Simulation summary

free pair of neutral tantalum and rhenium atoms, most stable electronic state found, E = 0 for the dissociated atoms | scalar-relativistic Hartree-Fock (remark: not checked against measurements; lacks spin-orbit coupling, which matters here) | E_int at R = 1.8 Å: 5.020 eV | E_int at R = 2 Å: 1.991 eV
isolated Sb⁰–Sb⁰ atom pair, most stable electronic state found, E = 0 for the dissociated atoms | scalar-relativistic PBE0 (remark: not checked against measurements) | E_int at R = 1.4 Å: 53.99 eV | E_int at R = 1.5 Å: 35.54 eV | E_int at R = 1.6 Å: 22.98 eV | E_int at R = 1.8 Å: 8.250 eV | E_int at R = 2 Å: 1.262 eV | E_int at R = 2.2 Å: -1.742 eV
free pair of neutral nitrogen and rhenium atoms, most stable electronic state found, E = 0 for the dissociated atoms | scalar-relativistic ωB97M-V (remark: not checked against measurements) | E_int at R = 0.2 Å: 8254.7 eV | E_int at R = 0.25 Å: 5050.8 eV | E_int at R = 0.3 Å: 3288.8 eV | E_int at R = 0.35 Å: 2204.9 eV | E_int at R = 0.4 Å: 1518.7 eV | E_int at R = 0.45 Å: 1077.0 eV
an isolated pair of neutral Na and Cl atoms, lowest electronic state found, relative to the separate atoms | scalar-relativistic r²SCAN (remark: not checked against measurements) | E_int at R = 1.5 Å: 5.381 eV | E_int at R = 1.6 Å: 2.164 eV | E_int at R = 1.8 Å: -1.693 eV | E_int at R = 2 Å: -3.426 eV
an isolated pair of neutral K and Sb atoms, lowest electronic state found, relative to the separate atoms | scalar-relativistic r²SCAN (remark: not checked against measurements) | E_int at R = 2 Å: 4.361 eV | E_int at R = 2.2 Å: 2.282 eV | E_int at R = 2.4 Å: 0.664 eV | E_int at R = 2.6 Å: -0.246 eV | E_int at R = 2.8 Å: -0.760 eV
an isolated pair of neutral S and Pt atoms, lowest electronic state found, relative to the separate atoms | scalar-relativistic CCSD(T) (remark: not checked against measurements) | E_int at R = 0.45 Å: 2410.2 eV | E_int at R = 0.5 Å: 1738.3 eV | E_int at R = 0.6 Å: 964.3 eV | E_int at R = 0.7 Å: 570.9 eV | E_int at R = 0.8 Å: 347.5 eV | E_int at R = 0.9 Å: 210.9 eV
free pair of neutral chlorine and palladium atoms, most stable electronic state found, E = 0 for the dissociated atoms | scalar-relativistic ωB97M-V (remark: not checked against measurements) | E_int at R = 0.6 Å: 815.6 eV | E_int at R = 0.7 Å: 493.7 eV | E_int at R = 0.8 Å: 293.7 eV | E_int at R = 0.9 Å: 174.8 eV | E_int at R = 1 Å: 106.4 eV | E_int at R = 1.1 Å: 66.30 eV
free pair of neutral oxygen and sodium atoms, most stable electronic state found, E = 0 for the dissociated atoms | scalar-relativistic Hartree-Fock (remark: not checked against measurements) | E_int at R = 0.07 Å: 11408.3 eV | E_int at R = 0.1 Å: 6772.5 eV | E_int at R = 0.125 Å: 4750.3 eV | E_int at R = 0.15 Å: 3501.3 eV | E_int at R = 0.2 Å: 2119.0 eV | E_int at R = 0.25 Å: 1392.1 eV